1. tetragonal Os2GdGeSi (I4mm): r2SCAN meta-GGA field gradient Vzz (Os) 16.5 ×10²¹ V/m², field gradient's asymmetry (Os) 0.57
2. rhombohedral cadmium iridium fluoride CdIrF6 (R-3): r2SCAN meta-GGA field gradient Vzz (Ir) 45.8 ×10²¹ V/m², field gradient's asymmetry (Ir) 0.00, quadrupole coupling size (Ir) 903 MHz, highest NQR line (Ir) 452 MHz
3. tetragonal Hf-Rh-Ir-Sn compound HfRhIrSn (I-4m2): r2SCAN meta-GGA field gradient Vzz (Hf) -8.92 ×10²¹ V/m², quadrupole coupling size (Hf) 727 MHz, highest NQR line (Hf) 156 MHz
4. AuRhBr4 (C2/c): r2SCAN+rVV10 field gradient Vzz (Au) -36.6 ×10²¹ V/m², field gradient's asymmetry (Au) 0.04, quadrupole coupling size (Au) 484 MHz, highest NQR line (Au) 242 MHz